PBEsol predicts that ordered Si0.5Ge0.5 (#156) (-2% axial strain in the [0001] direction) has a mean transverse strain of 0.366 %.